Relaxed structures from a DFT study of interstitial Si near the interface of Si4O5N2 on Si(001)

They can include metastable forms and reference structures, such as a clean host or a free molecule. Learned potentials proposed many of the starting structures, and made any amorphous part.

A periodic cell (H6N22O54Si155, charge -2), relaxed in r2SCAN:
237
Lattice="11.5491 0 0 0 11.5491 0 -0.5436 -0.5228 28.8671" pbc="T T T"
O 10.92 7.303 0.148
O 0.402 11.338 0.251
O 3.309 11.311 0.274
Si 9.304 3.84 0.545
O 5.143 6.024 0.54
Si 10.309 11.408 0.478
Si 2.21 3.562 0.64
Si 4.569 7.535 0.613
Si 4.949 11.251 0.602
Si 5.213 3.285 0.809
Si 9.475 7.452 0.995
Si 2.273 7.596 0.977
Si 1.852 11.345 1.077
Si 9.563 1.779 1.77
O 5.571 8.075 1.777
Si 9.555 9.583 1.944
Si 5.478 5.249 1.995
Si 1.795 5.535 1.978
Si 5.492 1.45 2.097
Si 1.843 1.817 2.187
Si 9.379 5.513 2.197
Si 1.822 9.426 2.346
Si 5.54 9.659 2.255
Si 7.587 1.711 3.216
Si 11.36 1.847 3.361
Si 7.386 5.615 3.369
Si 11.411 5.562 3.381
Si 7.615 9.652 3.365
Si 3.651 5.568 3.454
Si 11.346 9.453 3.486
Si 3.699 1.713 3.585
Si 3.694 9.56 3.704
Si 7.487 3.647 4.657
Si 7.501 7.607 4.672
Si 11.37 11.448 4.749
Si 7.585 -0.063 4.787
Si 3.695 3.685 4.842
Si 11.387 3.698 4.786
Si 3.699 7.508 4.838
Si 11.362 7.493 4.776
Si 3.646 11.444 5.014
Si 5.634 3.671 6.132
Si 9.413 3.701 6.052
Si 9.414 7.528 6.096
Si 5.64 7.553 6.148
Si 9.482 -0.107 6.155
Si 1.749 3.678 6.163
Si 1.739 7.531 6.155
Si 1.674 11.431 6.222
Si 5.658 11.428 6.19
Si 5.606 1.794 7.529
Si 9.466 1.831 7.478
Si 1.746 5.604 7.513
Si 5.632 5.602 7.484
Si 9.429 5.592 7.453
Si 1.712 9.47 7.504
Si 5.606 9.478 7.517
Si 9.47 9.473 7.473
Si 1.727 1.798 7.551
Si 7.544 1.815 8.826
Si 7.539 5.585 8.839
Si 11.352 5.612 8.842
Si 3.648 9.494 8.845
Si 7.547 9.484 8.837
Si 3.669 1.754 8.872
Si 11.36 1.793 8.876
Si 3.687 5.632 8.858
Si 11.367 9.482 8.88
Si 7.537 7.52 10.141
Si -0.11 -0.117 10.244
Si 7.542 -0.096 10.156
Si -0.163 3.694 10.242
Si 3.683 3.679 10.219
Si 7.526 3.686 10.239
Si -0.114 7.538 10.208
Si 3.609 7.581 10.225
Si 3.612 -0.158 10.255
Si 5.622 -0.124 11.504
Si 9.444 -0.124 11.517
Si 5.617 7.629 11.479
Si 9.454 7.569 11.481
Si 9.455 3.645 11.586
Si 1.777 3.661 11.618
Si 5.593 3.692 11.609
Si 1.744 7.708 11.775
Si 1.773 11.227 11.814
Si 9.5 5.634 12.8
Si 5.542 5.723 12.824
Si 0.36 9.49 12.837
Si 9.511 9.497 12.836
Si 1.778 5.631 12.942
Si 3.311 9.456 12.936
Si 5.681 9.537 12.864
Si 1.755 1.71 13.035
Si 5.577 1.726 12.966
Si 9.45 1.724 12.993
Si 7.534 5.768 14.012
Si -0.187 5.452 14.226
Si 7.495 1.711 14.345
Si 3.702 5.704 14.323
Si -0.185 1.68 14.402
Si 3.689 1.783 14.409
Si 7.612 9.621 14.419
Si 0.695 9.392 15.088
Si 3.047 9.438 15.206
Si 7.355 3.846 15.262
Si -0.047 7.27 15.648
Si 7.552 7.554 15.55
Si 3.632 3.79 15.734
Si -0.255 3.592 15.805
Si -0.14 -0.151 15.926
Si 3.688 0.005 15.969
Si 7.632 -0.036 16.034
Si 3.712 7.365 16.057
Si 9.084 3.85 16.741
Si 5.652 4.424 16.784
Si 9.495 7.073 16.775
Si 5.827 6.772 16.948
Si 1.728 0.433 17.144
Si 1.713 4.276 17.101
Si 1.694 6.69 17.076
Si 5.596 -0.039 17.342
H 1.651 1.909 17.253
N 9.286 5.416 17.43
Si 9.681 -0.014 17.519
O 8.325 2.754 17.792
O 6.063 3.945 18.349
O 1.377 7.749 18.32
O 5.384 10.117 18.263
N 9.766 7.629 18.427
N 5.69 1.335 18.484
O 6.341 6.956 18.506
O 9.483 10.245 18.5
O 10.223 1.13 18.614
Si 6.929 2.6 18.626
O 1.994 3.682 18.621
Si 9.716 6 18.952
Si 1.857 -0.029 19.416
Si 9.395 8.932 19.431
O 11.153 5.454 19.484
O 3.424 8.667 19.616
Si 4.439 9.939 19.593
N 3.575 -0.108 19.682
Si 1.817 8.362 19.735
Si 4.563 1.316 19.826
Si 7.161 7.052 19.891
N 7.812 8.659 20.04
Si 10.868 1.324 20.099
N 1.045 1.49 20.071
O 7.431 2.335 20.142
Si 1.93 3.031 20.097
N 8.504 5.912 20.139
N 1.189 9.99 20.069
N 3.501 2.52 20.619
O 7.575 -0.3 20.825
Si 0.457 5.705 20.847
O 1.366 7.11 20.768
O 10.38 9.014 20.779
O 10.15 2.517 20.94
H 6.161 6.821 20.935
O 5.426 9.698 20.857
O 10.594 -0.01 20.969
O 1.338 4.303 21.03
Si 7.032 9.745 21.086
Si -0.101 10.188 21.192
Si 7.068 1.188 21.252
N 5.393 1.161 21.383
Si 9.018 5.64 21.74
N 10.747 5.855 22.045
H 2.943 0.503 22.131
Si 3.902 1.608 22.103
Si 9.246 2.684 22.291
O 8.605 4.163 22.259
O 8.006 1.647 22.489
O 8.112 6.697 22.57
O 7.341 9.28 22.625
O 0.558 10.36 22.679
Si 7.242 7.82 23.32
O 5.652 7.431 23.354
O 10.178 2.474 23.584
O 3.95 2.066 23.67
H 1.281 4.752 23.719
Si 10.965 6.16 23.723
O 10.805 7.749 24.059
Si 1.013 10.894 24.163
H 7.089 4.387 24.318
N 0.87 5.466 24.306
O 3.23 8.09 24.317
O 2.517 -0.061 24.382
O 9.66 5.536 24.476
O 0.056 0.559 24.618
Si 4.713 7.516 24.67
Si 3.584 1.046 24.924
Si 10.495 1.677 24.945
N 7.842 7.749 24.922
N 0.881 9.488 25.125
N 7.116 4.954 25.154
Si 8.389 6.088 25.32
Si 10.908 8.759 25.329
O 4.921 0.273 25.408
O 4.607 6.029 25.351
O 9.793 9.923 25.402
Si 2.203 8.507 25.527
O 9.213 0.929 25.596
N 5.382 8.627 25.797
O 11.019 2.788 25.977
Si 1.36 5.555 25.959
Si 7.061 8.835 26.026
N 7.277 10.555 25.999
O 3.031 1.95 26.144
Si 5.738 5.146 26.15
O 1.823 7.085 26.206
Si 8.904 11.017 26.223
O 2.49 4.476 26.379
Si 5.941 -0.079 26.639
O 2.969 9.401 26.621
O 10.879 7.919 26.704
N 5.104 3.673 26.769
N 8.872 6.159 26.942
Si 3.412 3.294 27.011
N 0.013 5.266 26.996
Si 4.458 9.11 27.149
O 6.501 1.302 27.276
Si -0.378 3.625 27.343
O 6.299 6.043 27.392
Si 10.463 6.516 27.418
O 7.45 8.388 27.544
O 9.227 10.996 27.809
Si 6.09 2.756 27.908
Si 7.627 6.801 27.946
N 5.112 10.538 27.858
O 0.749 2.838 28.173
O 4.364 7.881 28.17
O 9.908 3.605 28.311
O 7.452 3.452 28.426
H 1.214 7.332 28.49
N 3.206 2.994 28.715

A periodic cell (H6N22O54Si155, charge +2), relaxed in r2SCAN:
237
Lattice="11.5491 0 0 0 11.5491 0 -0.5436 -0.5228 28.8671" pbc="T T T"
O 10.924 7.296 0.153
O 3.319 11.333 0.303
O 0.408 11.357 0.279
Si 9.308 3.848 0.546
Si 10.315 11.422 0.473
Si 2.209 3.56 0.633
O 5.166 6.028 0.572
Si 4.586 7.538 0.631
Si 4.96 11.257 0.599
Si 5.211 3.284 0.804
Si 9.477 7.451 0.985
Si 2.284 7.592 0.983
Si 1.859 11.356 1.093
Si 9.57 1.793 1.785
O 5.556 8.072 1.83
Si 9.562 9.586 1.933
Si 5.484 5.238 2.013
Si 1.802 5.532 1.991
Si 5.499 1.459 2.115
Si 1.848 1.83 2.209
Si 9.387 5.519 2.207
Si 1.829 9.425 2.347
Si 5.544 9.668 2.26
Si 7.595 1.726 3.237
Si 11.362 1.865 3.381
Si 7.399 5.609 3.394
Si 11.415 5.565 3.397
Si 7.627 9.66 3.359
Si 3.656 5.568 3.474
Si 11.349 9.461 3.481
Si 3.708 1.73 3.603
Si 3.696 9.575 3.71
Si 7.505 3.655 4.71
Si 7.507 7.618 4.673
Si 11.371 11.454 4.748
Si 7.591 -0.06 4.79
Si 11.389 3.71 4.826
Si 3.705 7.521 4.839
Si 11.365 7.506 4.778
Si 3.705 3.694 4.882
Si 3.647 11.455 5.023
Si 9.428 3.708 6.131
Si 9.417 7.54 6.1
Si 5.646 7.565 6.148
Si 1.672 -0.105 6.221
Si 9.488 -0.1 6.159
Si 1.754 3.691 6.203
Si 5.646 3.682 6.185
Si 1.743 7.542 6.151
Si 5.664 11.434 6.189
Si 9.467 1.798 7.536
Si 1.752 5.639 7.541
Si 5.651 5.64 7.516
Si 9.431 5.64 7.503
Si 1.714 9.483 7.498
Si 5.622 9.489 7.515
Si 9.454 9.485 7.473
Si 1.731 1.79 7.578
Si 5.628 1.775 7.559
Si 3.651 9.506 8.834
Si 3.682 1.765 8.889
Si 7.544 1.78 8.898
Si 11.377 1.792 8.928
Si 3.7 5.644 8.882
Si 7.541 5.635 8.902
Si 11.365 5.642 8.891
Si 7.545 9.499 8.866
Si 11.367 9.495 8.868
Si 3.666 -0.163 10.249
Si 3.696 3.69 10.225
Si 7.53 3.697 10.237
Si -0.168 7.602 10.24
Si 3.662 7.613 10.22
Si 7.538 7.588 10.225
Si -0.167 -0.156 10.278
Si 7.533 -0.143 10.261
Si -0.17 3.711 10.26
Si 5.58 -0.12 11.608
Si 9.455 -0.114 11.63
Si 1.779 3.676 11.589
Si 5.609 3.699 11.591
Si 9.443 3.666 11.581
Si 1.751 7.546 11.633
Si 5.594 7.648 11.556
Si 9.462 7.598 11.581
Si 1.771 -0.13 11.663
Si 9.482 5.627 12.821
Si 5.555 5.702 12.819
Si 1.765 5.583 12.941
Si 1.755 1.791 13.028
Si 5.585 1.778 12.985
Si 9.435 1.786 13.02
Si 1.806 9.476 13.046
Si 5.703 9.538 13.004
Si 9.373 9.514 12.975
Si 7.524 5.785 14.027
Si -0.202 5.439 14.221
Si 3.706 5.66 14.272
Si -0.243 9.452 14.345
Si 7.488 1.746 14.367
Si -0.185 1.757 14.382
Si 3.687 1.84 14.387
Si 3.832 9.47 14.483
Si 7.563 9.641 14.521
Si 7.336 3.877 15.278
Si -0.145 7.366 15.514
Si 7.543 7.555 15.575
Si 3.629 3.811 15.736
Si -0.23 -0.166 15.78
Si 3.772 -0.053 15.794
Si -0.278 3.625 15.823
Si 1.771 9.349 15.823
Si 3.78 7.433 15.866
Si 7.625 0.009 16.044
Si 9.062 3.872 16.754
Si 5.633 4.441 16.801
Si 9.476 7.097 16.803
Si 1.689 6.823 16.946
Si 1.741 0.192 17.023
H 1.75 1.699 16.998
Si 5.828 6.791 16.967
Si 1.706 4.31 17.051
Si 5.601 -0.042 17.327
N 9.306 5.439 17.412
Si 9.661 -0.031 17.5
O 8.305 2.762 17.77
O 5.361 10.096 18.181
O 6.043 3.947 18.341
O 1.373 7.748 18.264
N 5.657 1.339 18.426
N 9.791 7.639 18.421
O 9.476 10.224 18.45
O 10.249 1.123 18.525
O 1.99 3.682 18.536
O 6.316 6.963 18.512
Si 6.909 2.596 18.614
Si 9.724 6.006 18.962
Si 1.849 -0.074 19.384
O 11.163 5.447 19.45
Si 9.389 8.934 19.438
O 3.417 8.652 19.521
Si 4.434 9.922 19.539
N 3.566 -0.117 19.584
Si 1.817 8.344 19.711
Si 4.546 1.309 19.8
N 1.054 1.467 19.933
Si 7.156 7.047 19.911
Si 10.871 1.316 20.041
Si 1.935 3.022 20.032
N 7.803 8.657 20.014
N 1.189 9.966 20.042
O 7.414 2.307 20.107
N 8.503 5.912 20.123
N 3.493 2.51 20.563
O 1.375 7.087 20.707
O 7.561 -0.311 20.785
Si 0.454 5.685 20.833
O 10.38 9.015 20.766
O 5.415 9.692 20.794
O 10.607 -0.025 20.887
O 10.155 2.497 20.887
H 6.14 6.813 20.934
O 1.333 4.274 20.959
Si 7.02 9.738 21.074
Si 7.06 1.172 21.24
Si -0.096 10.183 21.191
N 5.377 1.143 21.339
Si 9.022 5.638 21.744
N 10.757 5.855 22.027
H 2.914 0.513 22.075
Si 3.893 1.604 22.083
O 8.619 4.146 22.213
Si 9.264 2.67 22.266
O 8.016 1.636 22.451
O 8.102 6.709 22.53
O 7.321 9.275 22.602
O 0.564 10.382 22.658
Si 7.236 7.817 23.321
O 5.65 7.43 23.352
O 10.2 2.456 23.548
O 3.96 2.051 23.641
Si 10.972 6.16 23.722
H 1.178 4.637 23.782
O 10.822 7.746 24.059
Si 1.026 10.898 24.164
H 7.084 4.371 24.331
N 0.873 5.454 24.297
O 3.238 8.102 24.317
O 2.534 -0.063 24.355
O 9.643 5.536 24.432
O 0.073 0.567 24.609
Si 4.715 7.517 24.675
Si 3.596 1.042 24.916
Si 10.504 1.679 24.934
N 7.849 7.75 24.913
N 0.889 9.492 25.114
N 7.114 4.956 25.154
Si 8.391 6.084 25.313
Si 10.917 8.761 25.333
O 4.934 0.279 25.406
O 4.605 6.032 25.358
O 9.802 9.924 25.404
Si 2.21 8.509 25.527
O 9.221 0.932 25.578
N 5.391 8.624 25.805
O 11.017 2.801 25.961
Si 1.362 5.553 25.956
Si 7.071 8.837 26.026
N 7.287 10.558 26.004
O 3.038 1.953 26.127
Si 5.737 5.15 26.152
O 1.815 7.084 26.191
Si 8.913 11.024 26.218
O 2.488 4.473 26.383
Si 5.952 -0.073 26.639
O 2.971 9.385 26.641
O 10.886 7.923 26.709
N 5.107 3.675 26.776
N 8.881 6.155 26.934
Si 3.414 3.292 27.001
N 0.018 5.264 27.001
Si 4.467 9.11 27.155
O 6.512 1.305 27.286
Si -0.381 3.624 27.337
O 6.3 6.042 27.399
Si 10.47 6.517 27.415
O 7.467 8.387 27.542
O 9.241 11.021 27.811
Si 6.095 2.759 27.906
Si 7.633 6.799 27.933
N 5.115 10.548 27.863
O 0.736 2.831 28.182
O 4.394 7.901 28.209
O 9.905 3.599 28.31
O 7.442 3.462 28.459
H 1.219 7.318 28.497
N 3.204 2.99 28.717

A periodic cell (H6N22O54Si155, charge +1, net moment 1 μB), relaxed in r2SCAN:
237
Lattice="11.5491 0 0 0 11.5491 0 -0.5436 -0.5228 28.8671" pbc="T T T"
O 10.918 7.299 0.149
O 3.309 11.332 0.297
O 0.401 11.358 0.274
Si 9.302 3.848 0.54
Si 10.307 11.424 0.472
Si 2.201 3.562 0.633
O 5.149 6.028 0.563
Si 4.574 7.54 0.625
Si 4.951 11.257 0.596
Si 5.2 3.284 0.801
Si 9.471 7.454 0.984
Si 2.273 7.595 0.983
Si 1.851 11.358 1.092
Si 9.564 1.795 1.781
O 5.552 8.074 1.816
Si 9.555 9.588 1.932
Si 5.473 5.241 2.005
Si 1.796 5.533 1.992
Si 5.489 1.458 2.109
Si 1.841 1.831 2.208
Si 9.383 5.519 2.201
Si 1.821 9.429 2.348
Si 5.536 9.667 2.256
Si 7.586 1.726 3.23
Si 11.354 1.865 3.381
Si 7.391 5.611 3.381
Si 11.407 5.565 3.397
Si 7.618 9.66 3.356
Si 3.651 5.567 3.474
Si 11.341 9.463 3.483
Si 3.701 1.729 3.603
Si 3.69 9.573 3.708
Si 7.494 3.656 4.695
Si 7.498 7.616 4.667
Si 7.582 -0.059 4.784
Si 11.378 3.71 4.828
Si 3.699 7.52 4.84
Si 11.355 7.505 4.779
Si 11.362 11.456 4.751
Si 3.699 3.694 4.882
Si 3.642 11.454 5.022
Si 9.407 3.709 6.122
Si 9.404 7.539 6.098
Si 5.642 7.564 6.147
Si 1.666 -0.105 6.221
Si 9.474 -0.098 6.158
Si 1.746 3.691 6.202
Si 5.645 3.681 6.179
Si 1.735 7.541 6.151
Si 5.659 11.435 6.188
Si 9.446 1.806 7.53
Si 1.743 5.636 7.542
Si 5.65 5.635 7.514
Si 9.411 5.636 7.499
Si 1.705 9.482 7.498
Si 5.619 9.489 7.514
Si 9.439 9.485 7.469
Si 1.722 1.79 7.578
Si 5.627 1.778 7.557
Si 3.648 9.505 8.828
Si 3.681 1.768 8.883
Si 7.534 1.774 8.912
Si 11.355 1.799 8.912
Si 3.7 5.641 8.875
Si 7.531 5.642 8.915
Si 11.345 5.636 8.878
Si 7.536 9.498 8.874
Si 11.35 9.494 8.859
Si 3.66 -0.158 10.237
Si 3.687 3.69 10.225
Si 7.524 3.698 10.245
Si 3.659 7.606 10.209
Si 7.532 7.595 10.249
Si 11.354 7.59 10.218
Si 7.528 -0.151 10.282
Si 11.353 -0.143 10.252
Si -0.18 3.71 10.256
Si 1.745 -0.136 11.605
Si 5.564 -0.139 11.62
Si 9.455 -0.143 11.649
Si 1.77 3.678 11.593
Si 5.598 3.7 11.596
Si 9.438 3.662 11.588
Si 1.73 7.554 11.581
Si 9.461 7.618 11.601
Si 5.576 7.664 11.575
Si 9.484 5.63 12.819
Si 5.546 5.708 12.824
Si 1.741 5.605 12.926
Si 1.73 1.77 13.006
Si 5.58 1.77 12.983
Si 9.438 1.773 13.018
Si 1.749 9.481 12.954
Si 9.459 9.507 13.046
Si 5.681 9.541 13.067
Si 7.522 5.782 14.023
Si -0.212 5.458 14.234
Si 3.685 5.679 14.265
Si -0.19 1.734 14.396
Si 7.489 1.732 14.364
Si 3.668 1.839 14.364
Si -0.133 9.437 14.381
Si 3.676 9.481 14.357
Si 7.585 9.633 14.513
Si 7.346 3.866 15.27
Si -0.104 7.381 15.523
Si 7.56 7.55 15.574
Si 3.622 3.813 15.721
Si -0.172 -0.199 15.775
Si 3.776 -0.037 15.816
Si -0.268 3.619 15.805
Si 3.781 7.429 15.916
Si 7.647 -0.007 16.043
Si 2.415 9.42 16.392
Si 9.077 3.863 16.746
Si 5.639 4.434 16.783
Si 9.51 7.084 16.778
Si 1.733 0.29 17.031
H 1.708 1.794 17.007
Si 1.661 6.776 16.956
Si 5.845 6.784 16.955
Si 1.707 4.303 17.05
Si 5.625 -0.054 17.327
N 9.318 5.428 17.41
Si 9.705 -0.037 17.473
O 8.314 2.761 17.771
O 5.392 10.097 18.208
O 6.043 3.94 18.329
O 1.388 7.654 18.32
N 5.669 1.333 18.428
N 9.796 7.634 18.409
O 9.496 10.229 18.442
O 10.268 1.121 18.519
O 1.995 3.693 18.548
O 6.318 6.955 18.509
Si 6.915 2.595 18.607
Si 9.73 6.006 18.953
Si 1.859 -0.062 19.365
Si 9.402 8.935 19.416
O 11.165 5.451 19.463
Si 4.442 9.916 19.549
N 3.575 -0.125 19.592
O 3.432 8.636 19.572
Si 1.828 8.328 19.728
Si 4.555 1.303 19.794
Si 7.165 7.053 19.897
Si 10.879 1.317 20.035
N 1.06 1.475 19.954
Si 1.939 3.027 20.037
N 7.815 8.661 20.002
N 1.195 9.965 20.02
O 7.414 2.316 20.108
N 8.508 5.916 20.119
N 3.501 2.508 20.562
O 7.573 -0.308 20.784
Si 0.458 5.69 20.842
O 1.372 7.097 20.76
O 10.387 9.013 20.753
O 5.427 9.692 20.806
O 10.614 -0.023 20.886
O 10.153 2.495 20.882
H 6.157 6.828 20.931
O 1.34 4.279 20.974
Si 7.033 9.738 21.065
Si 7.064 1.173 21.233
Si -0.086 10.181 21.168
N 5.382 1.139 21.34
Si 9.021 5.635 21.735
N 10.752 5.849 22.033
H 2.92 0.508 22.076
Si 3.896 1.601 22.075
O 8.617 4.144 22.211
Si 9.262 2.669 22.257
O 8.016 1.635 22.45
O 8.103 6.695 22.541
O 7.338 9.27 22.595
O 0.572 10.372 22.643
O 5.649 7.435 23.348
Si 7.238 7.816 23.313
O 10.197 2.458 23.544
O 3.957 2.05 23.636
Si 10.964 6.157 23.721
H 1.206 4.67 23.761
O 10.807 7.744 24.058
Si 1.022 10.893 24.146
H 7.081 4.374 24.328
N 0.868 5.458 24.298
O 3.234 8.098 24.313
O 2.528 -0.065 24.353
O 9.644 5.531 24.446
O 0.065 0.558 24.594
Si 4.712 7.519 24.668
Si 3.59 1.043 24.908
Si 10.503 1.676 24.924
N 7.843 7.75 24.911
N 0.883 9.488 25.105
N 7.11 4.955 25.155
Si 8.386 6.085 25.311
Si 10.911 8.76 25.328
O 4.927 0.279 25.403
O 4.603 6.034 25.353
O 9.796 9.923 25.405
Si 2.204 8.508 25.521
O 9.22 0.932 25.576
N 5.385 8.627 25.801
O 11.023 2.794 25.955
Si 1.356 5.555 25.954
Si 7.065 8.838 26.021
N 7.281 10.56 26.001
O 3.032 1.954 26.12
Si 5.732 5.151 26.15
O 1.814 7.084 26.194
Si 8.908 11.025 26.216
O 2.482 4.475 26.381
Si 5.944 -0.073 26.636
O 2.964 9.39 26.631
O 10.883 7.922 26.705
N 5.1 3.677 26.774
N 8.873 6.159 26.934
Si 3.407 3.292 26.998
N 0.011 5.263 26.997
Si 4.459 9.111 27.149
O 6.504 1.306 27.282
Si -0.388 3.622 27.329
O 6.294 6.044 27.397
Si 10.463 6.518 27.412
O 7.458 8.39 27.539
O 9.233 11.022 27.808
Si 6.085 2.759 27.905
Si 7.626 6.803 27.933
N 5.107 10.548 27.859
O 0.725 2.834 28.184
O 4.379 7.899 28.198
O 9.889 3.594 28.29
O 7.431 3.463 28.459
H 1.208 7.322 28.498
N 3.194 2.989 28.712

A periodic cell (H6N22O54Si155), relaxed in r2SCAN:
237
Lattice="11.5491 0 0 0 11.5491 0 -0.5436 -0.5228 28.8671" pbc="T T T"
O 10.915 7.295 0.157
O 0.4 11.338 0.285
O 3.308 11.312 0.313
Si 10.306 11.408 0.484
Si 2.197 3.555 0.647
Si 9.3 3.839 0.557
O 5.149 6.02 0.58
Si 4.574 7.532 0.642
Si 4.95 11.246 0.617
Si 5.198 3.279 0.819
Si 9.469 7.448 0.994
Si 2.274 7.585 1.001
Si 1.849 11.341 1.106
Si 9.561 1.776 1.786
O 5.554 8.065 1.831
Si 5.472 5.234 2.026
Si 1.792 5.524 2.007
Si 9.555 9.576 1.952
Si 5.486 1.449 2.123
Si 1.838 1.816 2.215
Si 9.378 5.515 2.211
Si 5.536 9.656 2.279
Si 1.82 9.416 2.369
Si 7.59 1.707 3.239
Si 11.351 1.836 3.385
Si 7.393 5.601 3.398
Si 11.4 5.559 3.405
Si 7.619 9.645 3.38
Si 3.647 5.556 3.491
Si 11.34 9.445 3.504
Si 3.695 1.712 3.617
Si 3.689 9.558 3.731
Si 7.503 3.638 4.697
Si 7.504 7.6 4.693
Si 7.591 -0.071 4.805
Si 11.363 3.689 4.807
Si 11.355 7.491 4.804
Si 11.368 11.434 4.777
Si 3.696 3.677 4.893
Si 3.696 7.505 4.866
Si 3.642 11.438 5.044
Si 9.416 3.689 6.126
Si 9.409 7.526 6.129
Si 1.718 3.666 6.178
Si 5.656 3.662 6.173
Si 1.734 7.524 6.181
Si 5.644 7.545 6.167
Si 5.664 11.419 6.203
Si 9.481 11.431 6.185
Si 1.672 11.415 6.254
Si 9.457 1.794 7.545
Si 1.706 5.592 7.531
Si 5.664 5.603 7.518
Si 9.42 5.607 7.511
Si 5.642 9.473 7.529
Si 9.442 9.47 7.508
Si 1.693 1.788 7.574
Si 5.648 1.77 7.561
Si 1.7 9.457 7.554
Si 3.671 1.841 8.83
Si 3.676 5.524 8.816
Si 7.548 1.767 8.927
Si 11.354 1.779 8.95
Si 7.545 5.602 8.926
Si 11.34 5.62 8.915
Si 3.698 9.493 8.862
Si 7.535 9.483 8.914
Si 11.345 9.479 8.916
Si 3.583 7.404 10.209
Si 7.58 7.551 10.243
Si 11.351 -0.156 10.309
Si 7.552 -0.149 10.297
Si 3.571 -0.001 10.253
Si -0.184 3.691 10.292
Si 3.675 3.671 10.273
Si 7.52 3.675 10.278
Si -0.192 7.573 10.27
Si 4.354 9.483 11.175
Si 5.619 -0.116 11.633
Si 9.431 3.646 11.625
Si 1.756 3.654 11.642
Si 5.595 3.673 11.633
Si 1.717 7.508 11.649
Si 5.65 7.595 11.551
Si 9.464 7.607 11.642
Si 9.452 -0.151 11.695
Si 1.719 -0.128 11.693
Si 9.471 5.615 12.854
Si 5.515 5.674 12.872
Si 1.726 5.569 12.985
Si 1.889 9.457 13.025
Si 1.72 1.771 13.085
Si 5.553 1.77 13.058
Si 9.44 1.766 13.068
Si 9.474 9.5 13.093
Si 5.671 9.52 13.249
Si 7.507 5.786 14.054
Si -0.235 5.431 14.278
Si 3.668 5.683 14.329
Si 7.486 1.738 14.405
Si -0.094 9.422 14.375
Si -0.199 1.711 14.47
Si 3.652 1.819 14.46
Si 3.721 9.471 14.596
Si 7.631 9.653 14.601
Si 7.329 3.874 15.308
Si -0.126 7.376 15.529
Si 7.528 7.548 15.612
Si -0.182 -0.252 15.814
Si 3.597 3.817 15.766
Si 3.722 -0.08 15.858
Si -0.277 3.612 15.864
Si 3.719 7.477 15.908
Si 7.642 0.018 16.101
Si 9.064 3.866 16.775
Si 5.615 4.449 16.816
Si 9.491 7.088 16.784
Si 1.667 6.877 16.948
Si 5.773 6.802 16.965
Si 1.728 0.201 17.05
H 1.678 1.698 17.072
Si 1.69 4.374 17.09
Si 5.583 -0.028 17.335
N 9.292 5.436 17.428
Si 9.694 -0.029 17.493
O 8.301 2.776 17.814
O 1.356 7.848 18.246
O 5.366 10.12 18.228
O 6.032 3.963 18.366
N 9.773 7.644 18.423
O 10.259 1.129 18.544
N 5.652 1.353 18.458
O 6.276 6.978 18.523
O 9.475 10.249 18.482
Si 6.896 2.613 18.635
O 1.98 3.712 18.573
Si 9.705 6.016 18.959
Si 1.843 -0.048 19.382
Si 9.385 8.944 19.432
O 11.137 5.45 19.468
N 3.559 -0.1 19.634
O 3.411 8.671 19.57
Si 4.425 9.942 19.567
Si 1.802 8.379 19.701
Si 4.539 1.323 19.817
Si 7.136 7.065 19.898
N 1.048 1.492 19.982
N 7.796 8.669 20.022
Si 10.87 1.329 20.053
O 7.395 2.334 20.141
Si 1.924 3.042 20.053
N 8.485 5.927 20.132
N 1.182 9.994 20.07
N 3.486 2.531 20.592
O 1.357 7.106 20.696
O 7.554 -0.297 20.817
Si 0.446 5.705 20.829
O 10.367 9.029 20.776
O 5.408 9.703 20.828
O 10.599 0 20.925
O 10.141 2.51 20.9
H 6.145 6.836 20.949
O 1.325 4.3 20.994
Si 7.014 9.748 21.08
Si -0.109 10.198 21.193
Si 7.045 1.187 21.258
N 5.365 1.155 21.371
Si 9.011 5.646 21.738
N 10.746 5.869 22.035
H 2.893 0.532 22.106
Si 3.876 1.618 22.094
O 8.617 4.159 22.235
Si 9.251 2.677 22.27
O 8.001 1.65 22.476
O 8.099 6.697 22.566
O 7.319 9.276 22.613
O 0.536 10.376 22.681
Si 7.229 7.82 23.323
O 5.641 7.43 23.366
O 10.186 2.455 23.56
O 3.944 2.059 23.663
H 1.247 4.719 23.739
Si 10.96 6.163 23.722
O 10.803 7.748 24.068
Si 1.009 10.896 24.17
H 7.074 4.384 24.331
N 0.863 5.463 24.308
O 3.226 8.095 24.334
O 2.519 -0.067 24.377
O 9.648 5.536 24.464
O 0.061 0.564 24.635
Si 4.706 7.515 24.684
Si 3.581 1.043 24.925
Si 10.49 1.678 24.94
N 7.836 7.751 24.924
N 0.878 9.489 25.131
N 7.108 4.954 25.165
Si 8.383 6.087 25.318
Si 10.905 8.76 25.338
O 4.917 0.275 25.422
O 4.598 6.03 25.369
O 9.789 9.922 25.413
Si 2.197 8.506 25.542
O 9.208 0.931 25.593
N 5.378 8.623 25.817
O 11.003 2.796 25.974
Si 1.351 5.553 25.962
Si 7.059 8.835 26.034
N 7.273 10.557 26.016
O 3.027 1.949 26.145
Si 5.731 5.147 26.162
O 1.81 7.081 26.214
Si 8.902 11.021 26.228
O 2.478 4.472 26.393
Si 5.936 -0.078 26.651
O 10.875 7.921 26.716
O 2.96 9.384 26.653
N 5.097 3.673 26.788
N 8.868 6.157 26.944
Si 3.403 3.29 27.014
N 0.006 5.262 27.006
Si 4.455 9.104 27.168
O 6.496 1.3 27.299
Si -0.392 3.623 27.345
O 6.291 6.037 27.411
Si 10.457 6.516 27.421
O 7.451 8.386 27.553
O 9.232 11.006 27.819
Si 6.081 2.755 27.921
Si 7.623 6.799 27.945
N 5.105 10.539 27.877
O 0.726 2.833 28.192
O 4.378 7.89 28.214
O 9.893 3.599 28.317
O 7.434 3.452 28.467
H 1.209 7.313 28.515
N 3.192 2.987 28.728
